Crystal & Space group & Case & measured & Theory & Remark & Result \\
\hline
V2MnRu & P4/mmm & - & - & GGA-PBEsol & - & density of electronic states g(E) within roughly 0.2 eV on either side of the Fermi level 0.801 states/eV per atom; ⟨vF⟩ 3.021 10⁵ m/s \\
Ge2SbGaTe5 & P3m1 & -1.6% (0001) biaxial strain & - & GGA-PBEsol & - & density of electronic states g(E) within roughly 0.2 eV on either side of the Fermi level 0.334 states/eV per atom \\
TiAl & Cmmm & - & - & WC & - & density of electronic states g(E) within roughly 0.2 eV on either side of the Fermi level 0.923 states/eV per atom \\
Co4AlSi & P-6m2 & - & - & GGA-PBEsol & - & density of electronic states g(E) within roughly 0.2 eV on either side of the Fermi level 1.288 states/eV per atom; largest atomic spin magnetic moment 0.000 μ_B \\
ordered CoSi0.5Ge0.5 & P4/mmm & uniaxially strained by +2% along [110], zero transverse strain & - & LDA & - & density of electronic states g(E) within roughly 0.2 eV on either side of the Fermi level 0.928 states/eV per atom; ⟨vF⟩ 2.896 10⁵ m/s; spin polarization ratio near the Fermi energy -34.17 %; largest atomic spin magnetic moment 0.384 μ_B; strain energy 2.581 meV atom⁻¹; tension-positive uniaxial stress 3.984 GPa \\
TaPtAl2 & I4/mmm & - & - & LDA & - & density of electronic states g(E) within roughly 0.2 eV on either side of the Fermi level 0.574 states/eV per atom; ⟨vF⟩ 3.563 10⁵ m/s \\
WMo & Cmmm & +2% biaxial strain in the (001) plane, other dimensions held & - & r²SCAN & doubtful: the k-mesh, or the interpolation on it, may be too coarse & density of electronic states g(E) within roughly 0.2 eV on either side of the Fermi level 0.494 states/eV per atom \\
RuNi & P4/mmm & uniaxially strained by +3% along [100], zero transverse strain & - & GGA-PBEsol & - & density of electronic states g(E) within roughly 0.2 eV on either side of the Fermi level 1.404 states/eV per atom; ⟨vF⟩ 3.654 10⁵ m/s; strain energy 13.05 meV atom⁻¹; tension-positive uniaxial stress 11.25 GPa \\
fluorite HfH2 & Fm-3m & - & - & GGA-PBE & doubtful: the average over energy may be far from the value at the Fermi level itself, and can even change the other way & density of electronic states g(E) within roughly 0.2 eV on either side of the Fermi level 0.414 states/eV per atom \\
Fe3Ni2 & C2/m & -2.25% uniaxial strain along [001] & unstrained Fe0.6Ni0.4 (alloy, Fm-3m): ordered moment 2.44 μB (polycrystal, for Fe, 298 K, disordered, neutron scattering) & WC & - & density of electronic states g(E) within roughly 0.2 eV on either side of the Fermi level 1.157 states/eV per atom; spin polarization ratio near the Fermi energy -33.00 %; largest atomic spin magnetic moment 2.447 μ_B \\
Sr2NbTiO6 & P4/mmm & - & - & r²SCAN & - & density of electronic states g(E) within roughly 0.2 eV on either side of the Fermi level 0.219 states/eV per atom \\
BaNbMnAs2 & I-4m2 & - & - & MS2 & - & density of electronic states g(E) within roughly 0.2 eV on either side of the Fermi level 0.438 states/eV per atom; spin polarization ratio near the Fermi energy -40.72 %; largest atomic spin magnetic moment 3.121 μ_B \\